Formula  Case  Theory  Remark  Result
surface-fluorinated (-111)-oriented monoclinic HfO<sub>2</sub> (fluorine areal density 18.3 nm⁻²)  surface F atom (bonded to Hf; 0.5 Å below the adsorbate-free surface's top heavy atom) beside intact adsorbed BF3, areal coverage of 0.76 per square nanometer  r2SCAN ΔSCF on r2SCAN+rVV10 geometries  its lab check passed, but had no case like this; the surface is metastable, as it has a lower form; a bond of the surface opens  binding energy E<sub>b</sub> of the fluorine 1s level with respect to the vacuum level of the surface without adsorbates (calibrated to one measured line) 691.15 eV
otherwise adsorbate-free InN(10-10) surface  reaction NH3(g) + CH3* → NH2* + CH4(g) (exchange with a surface group; the molecule's H atom bonds to the surface group's C atom, and the rest of the molecule stays on the surface) at a surface In atom, H* on an N next to the site, 1.61 nm² cell  transition-state theory on RPBE//r2SCAN+rVV10  not checked against measurements; the barrier may be largely the molecule's release from another site  log10 of the rate in s⁻¹ per unoccupied site for gas-phase reactant at 1 Torr crossing the barrier at 400 °C -2.5; log10 of the rate in s⁻¹ per unoccupied site for gas-phase reactant at 1 Torr crossing the barrier at 550 °C -1.7; log10 of the rate in s⁻¹ per unoccupied site for gas-phase reactant at 1 Torr crossing the barrier at 700 °C -1.1; log10 of the rate coefficient in s⁻¹ for crossing the barrier out of the adsorbed state at 400 °C 2.5; log10 of the rate coefficient in s⁻¹ for crossing the barrier out of the adsorbed state at 550 °C 4.4; log10 of the rate coefficient in s⁻¹ for crossing the barrier out of the adsorbed state at 700 °C 5.7